Simulation summary

[rev-vdW-DF2] MoO2Cl2 adsorbed on the Mo(110) surface precovered with 10.7 × 10^14 O atoms/cm², slab cell with a surface area of 1.12 nm² (remark: the layer rearranges into a higher form than its reference, and a lower one may exist; an adsorbed state may be short-lived; it may split as it lands; the layer has a lower arrangement that the search missed): net Bader charge of the adsorbate = -1.65 e, work-function difference between the surface with and without the adsorbate = -0.04 eV, highest harmonic wavenumber of the adsorbate = 594 1/cm
[r2SCAN+rVV10] HNEtMe adsorbed on bare TiN(100), coverage 0.86 per nm², intact (remark: this method missed its lab check): ΔE_ads (negative means binding) = -1.17 eV
[ωB97M-V/SMD//B3LYP-D4] third intermediate in the aqueous cleavage of the Si-N bond of Si(OSiH3)(NH2)2-NHSiH3 (a cluster model of silicon oxynitride) by HF2⁻, 3 further explicit waters, etchant at 1 mol/L, associative path; at this point: adduct: Wiberg bond index (WBI) for the Si-N bond to the departing group = 0.40, intrinsic atomic orbital partial charge on the central silicon atom = 1.79 e, leaving-nitrogen IAO charge = -0.95 e, WBI(Si–F, new bond) = 0.49
[RPBE//rev-vdW-DF2] decomposition of surface-bound CH3N(CH3)CHO to surface-bound CH3N(CH3)CO and hydrogen adatom on Cu(111) (remark: not checked against measurements): reaction energy for separately adsorbed reactants and products = 0.52 eV
[HSE06] polar orthorhombic O2Zr, Ni at an interstitial site (remark: a lower state may be missing; less sure for a partly filled d or f shell; the host's gap may be too narrow; this method missed its lab check): (3+/4+) thermodynamic transition level above the valence band edge = 0.61 eV, (3+/4+) thermodynamic transition level below the conduction band edge = 4.92 eV, (2+/3+) thermodynamic transition level above the valence band edge = 0.85 eV, (2+/3+) thermodynamic transition level below the conduction band edge = 4.68 eV, (+/2+) thermodynamic transition level above the valence band edge = 2.87 eV, (+/2+) thermodynamic transition level below the conduction band edge = 2.66 eV
[PBEsol ΔSCF on r2SCAN+rVV10 geometries] clean (001)-oriented C54 TiSi2 surface, N atom (bonded to H and 2 Si) of intact adsorbed SiMe3(NHSiMe3), coverage = 0.64/nm2 (remark: not checked against measurements; the thin slab distorts; the surface is metastable, as it has a lower form; a bond of the surface opens; the hole is probably overscreened in this small cell): core-level N 1s binding-energy shift (relative to N bonded to H and 2 Si in gaseous SiMe3(NHSiMe3), after adding the adsorbate-free surface's work function) = -0.57 eV
[r2SCAN ΔSCF] AlN, Ge substitutional on Al paired with interstitial N, charge -2, atom: Al with 5 N at 1.85 to 2.03 Å, 2.0 Å from the defect (remark: such values missed their lab check, which had only other elements): ΔBE(Al 2p) vs. defect-free bulk = -1.37 eV, initial-state term of ΔE_B(Al 2p) (defective minus perfect crystal) = -1.27 eV, final-state contribution to the Al 2p core-level shift relative to the perfect crystal = -0.10 eV
[RPBE] single Co adatom on one pseudomorphic layer of Ag grown on Ru(0001) (remark: the same calculation in r2SCAN+rVV10 missed its lab check on metal adatoms; the added element's arrangement is assumed): atomic adsorption energy with respect to the isolated atom (negative means binding) = -1.949 eV
[B3LYP-D4/C-PCM with no outer waters] [Cu(HO2)3(H2O)]- in aqueous media, square planar, doublet, ligand bound by 3 O, protonated at O ×3; ligand, in any protonation state: peroxide: maximum harmonic frequency ω_max = 3792 1/cm
[r2SCAN] Si2N2O [Cmc21], Zn migration by the interstitial mechanism, path: the lowest for long-range travel along one line, charge 0 (remark: not checked against measurements): ΔP_min, lowest principal value of the transition-state elastic dipole tensor less the orientational average of the ground-state one (P > 0 for expansion) = -3.4 eV, second-largest eigenvalue of the migration dipole tensor P_sad − ⟨P_gs⟩, ground state averaged over its orientations, positive sign for dilation = 1.3 eV, maximum eigenvalue of the elastic dipole difference P_saddle − ⟨P_gs⟩, with ⟨ ⟩ the average over orientations (positive = expansive) = 4.5 eV
[PBE0-D3(BJ)//ωB97X-D3(BJ)] electron-attachment-induced cleavage of vapor-phase GeH3Br into neutral GeH3 and the atomic bromine anion (remark: not checked against measurements): 0 K thermochemical limit for the reaction = 0.24 eV
[r2SCAN] melt-quenched amorphous InGaZnO4 (quench rate 270 K/ps), O atom (bonded to 2 In, 1 Ga and 1 Zn; 3.55 Å from the defect) at interstitial H (charge +1; as a hydroxyl; nearest metals Zn at 2.5 Å, In at 2.8 Å, In at 2.8 Å, Ga at 3.0 Å and In at 3.1 Å) (remark: such values missed their lab check; a learned potential made the glass): ¹⁷O quadrupolar coupling constant C_Q = 3.33 MHz, quadrupolar asymmetry parameter η_Q = 0.39
[scalar-relativistic MP2] free pair of neutral palladium and antimony atoms, lowest state found, referenced to the free atoms (remark: not checked against measurements): interaction energy at a separation of 0.9 Å = 409.9 eV, interaction energy at a separation of 1 Å = 264.4 eV, interaction energy at a separation of 1.1 Å = 172.0 eV, interaction energy at a separation of 1.2 Å = 110.3 eV, interaction energy at a separation of 1.3 Å = 69.55 eV, interaction energy at a separation of 1.4 Å = 43.50 eV
[r2SCAN] amorphous In-Zn oxide (In:Zn = 1:2), O atom (bonded to 2 In and 1 Zn; 2.31 Å from the defect) at an O vacancy (charge +2; the missing O was bonded to 1 In and 3 Zn; nearest metals In at 2.3 Å, Zn at 2.4 Å, Zn at 2.5 Å, Zn at 2.7 Å and Zn at 3.3 Å) (remark: not checked against measurements; a learned potential made the glass; without the cell's charged background, about 0.2 eV higher per unit of positive charge; with the core hole its sign may differ): O 1s XPS binding energy shift (initial-state approximation) referenced to the mean of all O sites in the defect-free film = -0.01 eV, initial-state ΔBE(O 1s) vs. the same atom without the defect = 0.12 eV
[ωB97M-V//PBE0-D3(BJ)] gas-phase reaction Al(N(CH3)2)3 → AlH(N(CH3)2)2 + CH3NCH2 (remark: not checked against measurements): heat of reaction, ΔH, at 298 K = 168.2 kJ/mol
[PBEsol ΔSCF on r2SCAN+rVV10 geometries] hydroxylated α-cristobalite SiO2(101) (single silanols, 4.9 OH/nm²), Al atom (bonded to C and 2 Cl, and to O of the surface) of intact adsorbed AlMeCl2, coverage = 0.61/nm2 (remark: not checked against measurements): core-level Al 2p3/2 binding-energy shift (relative to Al bonded to C and 2 Cl in gaseous AlMeCl2) = -1.35 eV
[rev-vdW-DF2] CH3CH(CH3)NCCHNC(CH3)CH3 adsorbed on Co/Si-terminated CoSi(100): shortest interfacial C–Co bond, adsorbate C to surface Co = 1.97 Å, shortest interfacial N–Si bond, adsorbate N to surface Si = 1.84 Å, shortest interfacial N–Co bond, adsorbate N to surface Co = 2.02 Å, d_max(C-C) within the adsorbate = 1.53 Å, r_max(C–N), adsorbate-internal bonds = 1.49 Å
[a collision-limit estimate on CCSD(T)//PBE0-D3(BJ)] gas-phase reaction InMe2Br → InMeBr + Me (remark: not checked against measurements): upper bound on log10(k∞/s⁻¹) at 200 °C = -10.3, upper bound on log10(k∞/s⁻¹) at 300 °C = -5.3, upper bound on log10(k∞/s⁻¹) at 400 °C = -1.8
[HSE06 + Boltzmann transport with a constant mean free path] La3Os [Pnma], r²SCAN geometry, c < a < b setting (remark: the same calculation in r2SCAN missed its lab check): apparent carrier conc. n_Hall at 295 K (from magnitude of avg. R_H) = 2.34 ×10²² cm⁻³, Hall mobility at 295 K normalized to a 1 nm mean free path = 0.785 cm2/V·s
[transition-state theory on CCSD(T)//PBE0-D3(BJ)] the gas-phase reaction ZnMe(OMe) → ZnHMe + HCHO (remark: not checked against measurements): lg(k∞/s⁻¹) at T = 200 °C = -4.8, lg(k∞/s⁻¹) at T = 300 °C = -1.7, lg(k∞/s⁻¹) at T = 400 °C = 0.5
[r2SCAN] Al3Ru2 [I4/mmm], Os2Al3-type, uniaxial tension along [100], other stress components relaxed: volume strain ε_V in tension at ε = 1% = 0.5 %, volume strain ε_V in tension at ε = 2.5% = 1.1 %, volume strain ε_V in tension at ε = 5% = 2.2 %, volume strain ε_V in tension at ε = 7.5% = 3.4 %, volume strain ε_V in tension at ε = 10% = 4.5 %, volume strain ε_V in tension at ε = 12.5% = 5.5 %
[r2SCAN] 4H-CSi, Cl substitutional on C paired with H at an interstitial site, 4H polytype, charge 0, Cs symmetry, local vibrational mode: the highest of 3, mainly a stretch of Si-H: H→D isotope shift of the defect's harmonic vibrational frequency = -635.3 1/cm, harmonic H/D frequency ratio with the defect's H replaced by D = 1.397
[LAK on r2SCAN geometries] a-In–Ga–Zn–O with cation ratio In:Ga:Zn = 3:1:1, O atom (neighbours Ga at 1.88 Å (which has 4 O), Zn at 2.04 Å (3 O), In at 2.12 Å (5 O), Zn at 2.15 Å (5 O); 2.56 Å from the defect) at an O vacancy (charge 0; the missing O was bonded to 2 In and 2 Zn; nearest metals In at 1.8 Å, Zn at 2.0 Å, Zn at 2.1 Å, In at 2.4 Å and Zn at 3.2 Å) (remark: such values missed their lab check; a learned potential made the glass): ¹⁷O quadrupolar coupling constant C_Q = 2.52 MHz, quadrupolar asymmetry parameter η_Q = 0.69
[rev-vdW-DF2//r2SCAN+rVV10] benzotriazole adsorbed on Si(100)-(2×1), with one H on each dimer atom, adsorbed as the whole molecule, 0.85 per square nanometre (remark: not checked against measurements): ΔE_ads (negative means binding) = -0.40 eV